Calculated properties

An O atom (neighbours Ga at 1.78 Å (which has 4 O), In at 2.15 Å (6 O), In at 2.15 Å (5 O); 3.81 Å from the defect) at interstitial H (charge -1; as H on metal; nearest metals In at 1.8 Å, In at 1.9 Å, Ga at 3.1 Å, In at 3.2 Å and In at 3.4 Å) in amorphous In-Ga-O with In:Ga = 3:1 was studied in LAK ΔSCF on r2SCAN geometries (remark: not checked against measurements; a learned potential made the glass; usually not the lowest form at this charge; includes a lasting rearrangement of the glass; without the cell's charged background, about 0.2 eV higher per unit of positive charge), where its oxygen 1s core-level binding energy minus its mean value in the film without defects equals -0.07 eV.

Within r2SCAN ΔSCF, an O atom (neighbours Ga at 1.86 Å (which has 5 O), Ga at 1.90 Å (5 O), Zn at 2.00 Å (5 O)) in amorphous Ga-Zn-O with Ga:Zn = 2:1 (melt-quench model no. 1, without defects) (remark: not checked against measurements; a learned potential made the glass) is found to have an oxygen 1s core-level binding energy minus its mean value in the film without defects of -0.77 eV.

Within LAK ΔSCF on r2SCAN geometries, an O atom (neighbours Zn at 1.96 Å (which has 4 O), Zn at 1.98 Å (4 O), In at 2.05 Å (4 O); 2.93 Å from the defect) at an O vacancy (charge +2; the missing O was bonded to 1 In and 2 Zn; nearest metals Zn at 1.9 Å, Zn at 2.3 Å, In at 2.4 Å, Zn at 3.3 Å and In at 3.3 Å) in amorphous InGaZnO4 (cooled at 270 K/ps) (remark: not checked against measurements; a learned potential made the glass; without the cell's charged background, about 0.2 eV higher per unit of positive charge) is found to have an oxygen 1s core-level binding energy minus its mean value in the film without defects of -0.07 eV.

Within r2SCAN ΔSCF on r2SCAN+rVV10 geometries, a surface O atom (bonded to H and 3 La; 0.2 Å below the adsorbate-free surface's top heavy atom) beside the adsorbed product of the step O-H* + MoO2Cl2 → O-MoO2Cl* + HCl on (0001)-oriented hexagonal La2O3 with a hydroxylated surface carrying 10.0 OH sites per nm² (0.83 nm⁻² coverage) (remark: its lab check passed, but had no case like this; one of several forms of this termination; the surface is metastable, as it has a lower form; the substrate's O line converged slowly; the product may have lower forms; a little less sure, as it converged slowly) is found to have an O 1s binding energy shift relative to the substrate peak of 2.26 eV and an O 1s final-state shift vs. the substrate line of 1.41 eV.

Within PBEsol ΔSCF on r2SCAN geometries, platinum substituting for tin in rutile SnO2 in P42/mnm, #136 (charge 0, atom: O with 1 Pt at 2.03 Å and 2 Sn at 2.07 Å, 2.0 Å from the defect) (remark: such values missed their lab check) is found to have an EB(O 1s) − EB(O 1s, perfect crystal) of 0.14 eV.

Within PBEsol ΔSCF on HSE06 geometries, an O atom (bonded to 1 Al at 1.88 Å and 2 Hf at 2.05 to 2.16 Å; 2.8 Å from the defect's centre; 1.7 Å into the amorphous HfO2 from the interface) at an O vacancy (charge +2; 3.1 Å into the amorphous HfO2 from the interface) in a stack of non-crystalline HfO2 layer over a non-crystalline Al2O3 underlayer (remark: atoms' shifts narrowly missed their lab check; one small model of the interface) is found to have a ΔBE(O 1s) vs. the interior mean of defect-free amorphous HfO2 of 1.21 eV, an initial-state contribution to the O 1s core-level shift relative to the mean line position inside defect-free amorphous HfO2 of 0.91 eV and a total minus initial-state O 1s BE shift, both measured from the mean line inside the amorphous HfO2 with the defect absent of 0.30 eV.

Within HSE06 ΔSCF, an O atom (bonded to 2 Si at 1.61 to 1.62 Å with an angle of 117°; 2.5 Å into the amorphous SiO2 from the interface) in a stack of orthorhombic HfO2(100) slab supported on non-crystalline SiO2 (remark: atoms' shifts narrowly missed their lab check; one small model of the interface; includes this model's interface dipole) is found to have an O 1s CLS (ref. mean BE inside o-HfO2) of 1.54 eV.

Within PBEsol ΔSCF on r2SCAN geometries, a gallium–oxygen defect pair (Ga_Al–O_i) in alpha-Al2O3 in R-3c, #167 (charge -2, atom: O with 4 Al at 1.87 to 1.92 Å and 4 O at 2.14 to 2.43 Å, part of the defect) (remark: such values missed their lab check) is found to have an EB(O 1s) − EB(O 1s, perfect crystal) of -2.02 eV.

An O atom (in a molecule with no bond to the surface; bonded to C and Si; one of 2 alike) of intact adsorbed (3-aminopropyl)triethoxysilane on (101) face of alpha-cristobalite SiO2 carrying 4.9 hydroxyls per square nanometre as single silanols (0.61 nm⁻² coverage) was studied in HSE06 ΔSCF on r2SCAN+rVV10 geometries (remark: not checked against measurements), where its core-level O 1s binding-energy shift (relative to O bonded to C and Si in gaseous APTES) equals 0.10 eV.

Within PBEsol ΔSCF on r2SCAN geometries, a silver–zinc defect pair (Ag_Zn–Zn_i) in ZnO (charge +1, atom: O with 4 Zn at 1.94 to 2.31 Å and 1 Ag at 2.12 Å, 2.1 Å from the defect) (remark: such values missed their lab check) is found to have an EB(O 1s) − EB(O 1s, perfect crystal) of -0.12 eV.

Within r2SCAN ΔSCF, a magnesium–hydrogen defect pair (Mg_Hf–H_i) in HfZrO4 in Pc, #7 (polar orthorhombic phase, Hf and Zr in alternate (001) planes, charge -1, atom: O with 1 H at 0.97 Å, 1 Mg at 2.13 Å, 1 Hf at 2.24 Å and 1 Zr at 2.31 Å, 1.0 Å from the defect) (remark: such values missed their lab check) is found to have an O 1s binding energy shift with respect to the corresponding site in the pristine bulk of 1.73 eV, an O 1s core-level shift with respect to the site-averaged pristine bulk value of 1.51 eV, an initial-state term of ΔEB(O 1s) (defective minus perfect crystal, same site) of 0.96 eV and a final-state contribution to the O 1s core-level shift relative to the same site in the perfect crystal of 0.77 eV.

Within r2SCAN ΔSCF on HSE06 geometries, an O atom (bonded to 2 Si at 1.62 Å with an angle of 144°; 5.5 Å into the amorphous SiO2 from the interface) in a stack of SiO2 on Si(111) (model 2) (remark: atoms' shifts narrowly missed their lab check; one small model of the interface) is found to have an O 1s binding energy shift relative to the average inside the amorphous SiO2 of 0.07 eV.

An O atom (bonded to 2 Si at 1.60 to 1.66 Å with an angle of 165°; 1.3 Å into the amorphous SiO2 from the Si/SiO2 interface at the channel's lower face) in a stack of HfO2/SiO2 doped with Al on (001)-oriented Si was studied in r2SCAN ΔSCF on HSE06 geometries (remark: atoms' shifts narrowly missed their lab check; one small model of the interface), where its O 1s BE shift (vs. mean line inside the a-SiO2 on top of the channel) equals 0.16 eV.

Within HSE06 ΔSCF, an O atom (bonded to 1 Si at 1.61 Å, 1 In at 2.02 Å and 1 Zn at 2.30 Å; 2.6 Å from the defect's centre; 0.5 Å into the amorphous SiO2 from the interface) at an O vacancy with added F (charge +1; 2.1 Å into the amorphous SiO2 from the interface) in a stack of non-crystalline SiO2 layer over a non-crystalline InGaZnO4 underlayer (remark: atoms' shifts narrowly missed their lab check; one small model of the interface; includes a wider rearrangement of the stack; atoms move off their sites) is found to have a XPS binding-energy shift of O 1s from the same atom's defect-free value of 1.19 eV.

Within PBEsol ΔSCF on r2SCAN+rVV10 geometries, an O atom (in C3H9OSi; bonded to Si, and to 2 Al and Ru of the surface) of reacted SiMe3(OMe) (split into C3H9OSi (on Al and Ru) and CH3 (on Al and Ru)) on clean RuAl(110) (1.00 nm⁻² coverage) (remark: not checked against measurements; other products may be lower) is found to have a core-level O 1s binding-energy shift (relative to O bonded to C and Si in gaseous SiMe3(OMe), after adding the adsorbate-free surface's work function) of -1.43 eV.

O on N's site next to a vacancy of Si in Si2N2O in Cmc21 (charge -1, atom: O with 2 Si at 1.62 to 1.63 Å, part of the defect) was studied in PBEsol ΔSCF on r2SCAN geometries (remark: such values missed their lab check), where its EB(O 1s) − EB(O 1s, perfect crystal) equals -0.28 eV.

Within HSE06 ΔSCF on r2SCAN geometries, an O atom (neighbours Ga at 1.87 Å (which has 4 O), In at 2.11 Å (5 O), In at 2.22 Å (5 O)) in non-crystalline In–Ga–Zn oxide with [In]:[Ga]:[Zn] = 10:1:1 (melt-quench model no. 1, without defects) (remark: not checked against measurements; a learned potential made the glass) is found to have an oxygen 1s core-level binding energy minus its mean value in the film without defects of 0.59 eV.

P on Ga's site in β-Ga2O3 in C2/m (charge +2, on the Ga site with 4 O at 1.84 to 1.87 Å, atom: O with 1 P at 1.57 Å and 2 Ga at 1.95 to 2.22 Å, 1.6 Å from the defect) was studied in r2SCAN ΔSCF (remark: such values missed their lab check), where its O 1s binding energy shift with respect to the corresponding site in the pristine bulk equals 2.26 eV, its O 1s core-level shift with respect to the site-averaged pristine bulk value equals 2.38 eV, its initial-state term of ΔEB(O 1s) (defective minus perfect crystal, same site) equals 1.91 eV and its final-state contribution to the O 1s core-level shift relative to the same site in the perfect crystal equals 0.35 eV.

Within PBEsol ΔSCF on r2SCAN+rVV10 geometries, an O atom (in CH3O2S; bonded to S, and to Co of the surface) of reacted MeSO3H (split into CH3O2S (on Co) and OH (on Co)) on bare Co(0001) (coverage 1.19 per nm²) (remark: not checked against measurements; other products may be lower) is found to have a core-level O 1s binding-energy shift (relative to O bonded to S in gaseous MeSO3H, after adding the adsorbate-free surface's work function) of -2.39 eV.

An O atom (neighbours Ga at 1.92 Å (which has 4 O), Zn at 1.99 Å (4 O), Zn at 2.06 Å (4 O), In at 2.28 Å (6 O); 2.36 Å from the defect) at an O vacancy holding one H (charge +1; as H on metal; the missing O was bonded to 2 Ga and 1 Zn; nearest metals Ga at 1.7 Å, Ga at 1.9 Å, Zn at 2.0 Å, In at 3.2 Å and Zn at 3.4 Å) in amorphous In-Ga-Zn oxide (In:Ga:Zn = 1:1:2) was studied in r2SCAN ΔSCF (remark: not checked against measurements; a learned potential made the glass; without the cell's charged background, about 0.2 eV higher per unit of positive charge), where its oxygen 1s core-level binding energy minus its mean value in the film without defects equals 0.35 eV.

An O atom (neighbours Zn at 1.93 Å (which has 4 O), Ga at 1.96 Å (4 O), In at 2.14 Å (5 O), In at 2.58 Å (6 O); 2.04 Å from the defect) at an O vacancy holding one H (charge -1; as H on metal; the missing O was bonded to 1 In, 2 Ga and 1 Zn; nearest metals Ga at 1.8 Å, In at 2.0 Å, In at 2.2 Å, Zn at 2.5 Å and In at 3.2 Å) in amorphous In-Ga-Zn oxide (In:Ga:Zn = 1:2:1) was studied in LAK ΔSCF on r2SCAN geometries (remark: not checked against measurements; a learned potential made the glass; the structure isn't a minimum in HSE06; metals trap two of the electrons, and in HSE06 such forms are almost never as stable as charge +1; without the cell's charged background, about 0.2 eV higher per unit of positive charge), where its oxygen 1s core-level binding energy minus its mean value in the film without defects equals -1.01 eV.

Within LAK ΔSCF on r2SCAN geometries, an O atom (of a hydroxyl; neighbours Ga at 1.89 Å (which has 4 O), Zn at 2.04 Å (5 O); H at 1.005 Å; 1.0 Å from the defect) at interstitial H (charge +1; as a hydroxyl; nearest metals Zn at 2.3 Å, Ga at 2.4 Å, Zn at 2.9 Å, Zn at 3.0 Å and In at 3.0 Å) in non-crystalline In–Ga–Zn oxide with [In]:[Ga]:[Zn] = 2:1:1 (remark: a learned potential made the glass; the structure isn't a minimum in HSE06; without the cell's charged background, about 0.2 eV higher per unit of positive charge) is found to have an oxygen 1s core-level binding energy minus its mean value in the film without defects of 1.34 eV.

An O atom (neighbours Ga at 1.81 Å (which has 4 O), Ga at 1.82 Å (4 O), Zn at 2.30 Å (5 O); 2.85 Å from the defect) at interstitial H (charge -1; as H on metal; nearest metals Zn at 1.7 Å, Zn at 2.1 Å, Ga at 2.5 Å, In at 3.2 Å and Zn at 3.4 Å) in non-crystalline In–Ga–Zn oxide with [In]:[Ga]:[Zn] = 1:3:2 was studied in r2SCAN ΔSCF (remark: not checked against measurements; a learned potential made the glass; usually not the lowest form at this charge; without the cell's charged background, about 0.2 eV higher per unit of positive charge), where its oxygen 1s core-level binding energy minus its mean value in the film without defects equals -0.12 eV.

An O atom (bonded to 2 Hf at 1.97 to 2.03 Å with an angle of 111°; 1.2 Å into the amorphous HfO2 from the interface) in a stack of HfO2 film on the Ge(001) substrate was studied in HSE06 ΔSCF (remark: atoms' shifts narrowly missed their lab check; one small model of the interface), where its O 1s binding energy shift relative to the average inside the amorphous HfO2 equals -1.12 eV.

Interstitial Cu in monoclinic HfO2 in P21/c (charge -1, atom: O with 1 Cu at 1.95 Å and 3 Hf at 2.14 to 2.18 Å, 2.0 Å from the defect) was studied in r2SCAN ΔSCF (remark: such values missed their lab check), where its O 1s binding energy shift with respect to the corresponding site in the pristine bulk equals 0.20 eV, its O 1s core-level shift with respect to the site-averaged pristine bulk value equals -0.05 eV, its initial-state term of ΔEB(O 1s) (defective minus perfect crystal, same site) equals 0.43 eV and its final-state contribution to the O 1s core-level shift relative to the same site in the perfect crystal equals -0.23 eV.

A magnesium–hydrogen defect pair (Mg_Ti–H_i) in anatase TiO2 (charge -1, atom: O with 1 H at 0.98 Å, 2 Ti at 2.07 to 2.08 Å and 1 Mg at 2.13 Å, 1.0 Å from the defect) was studied in HSE06 ΔSCF on r2SCAN geometries (remark: such values missed their lab check), where its EB(O 1s) − EB(O 1s, perfect crystal) equals 1.46 eV.

Within PBEsol ΔSCF on r2SCAN geometries, an O atom (bonded to 1 Si at 1.62 Å and 2 Pt at 2.15 to 2.23 Å; 1.7 Å into the amorphous SiO2 from the electrode's outer plane) in a stack of Pt(111)/a-SiO2/Pt(111) (remark: atoms' shifts narrowly missed their lab check; one small model of the interface; the stack has a lower, rebuilt form; the shift's zero is unsure by a few tenths of an eV) is found to have an O 1s core-level shift with respect to the mean binding energy in a-SiO2 3–5.5 Å from the metal of -2.02 eV, an initial-state contribution to the O 1s core-level shift relative to the mean line in the amorphous SiO2 at 3 to 5.5 Å from the metal of 0.44 eV and an O 1s final-state shift vs. the mean BE in a-SiO2 at 3–5.5 Å from the metal of -2.46 eV.

Within r2SCAN ΔSCF, an O atom (bonded to 3 Hf at 2.04 to 2.21 Å; 3.1 Å from the defect's centre; 4.3 Å into the monoclinic HfO2(001) from the electrode's outer plane) at Al on Hf's site (2.8 Å into the monoclinic HfO2(001) from the electrode's outer plane) in a stack of monoclinic HfO2(001) between Ti3AlC(001) electrodes (remark: atoms' shifts narrowly missed their lab check; one small model of the interface; the stack's own moments are left out; the shift's zero is unsure by a few tenths of an eV) is found to have an O 1s binding energy minus its mean over atoms 3 to 5.5 Å from the metal in monoclinic HfO2(001) without the defect of -0.43 eV.

An O atom (in C5MoO5; bonded to C; one of 5 alike) of reacted Mo(CO)6 (split into C5MoO5 (on Ge) and CO (on Ge)) on bare Ge(100), with buckled dimers (p(2×2)) (coverage 0.78 per nm²) was studied in HSE06 ΔSCF on r2SCAN+rVV10 geometries (remark: not checked against measurements; other products may be lower; less sure, as electrons probably drifted into a level that the hole pulls down), where its core-level O 1s binding-energy shift (relative to O bonded to C in gaseous hexacarbonylmolybdenum) equals -1.93 eV.

Within PBEsol ΔSCF on r2SCAN geometries, oxygen substituting for carbon in 4H-SiC (4H polytype, charge 0, on the C site with 4 Si at 1.89 Å, atom: O with 2 Si at 1.68 Å, part of the defect) (remark: such values missed their lab check) is found to have an O 1s core-level binding energy shift relative to substitutional O on the C site in charge state +2 of -2.53 eV.

Within HSE06 ΔSCF on r2SCAN geometries, S on Si's site next to interstitial O in diamond cubic Si in Fd-3m (charge +2, atom: O with 2 Si at 1.60 to 1.64 Å, part of the defect) (remark: such values missed their lab check; one k-point can split like atoms by about 0.3 eV) is found to have a ΔEB(O 1s) relative to O_i (q = 0) of 1.04 eV.

An O atom (neighbours In at 2.11 Å (which has 5 O), In at 2.24 Å (6 O), In at 2.25 Å (5 O), In at 2.26 Å (5 O); 3.46 Å from the defect) at interstitial H (charge -1; as H on metal; nearest metals In at 1.9 Å, In at 2.0 Å, In at 2.2 Å, Zn at 2.9 Å and In at 3.5 Å) in amorphous In-Ga-Zn oxide (In:Ga:Zn = 5:1:6) was studied in LAK ΔSCF on r2SCAN geometries (remark: not checked against measurements; a learned potential made the glass; usually not the lowest form at this charge; includes a lasting rearrangement of the glass; without the cell's charged background, about 0.2 eV higher per unit of positive charge), where its oxygen 1s core-level binding energy minus its mean value in the film without defects equals 0.14 eV.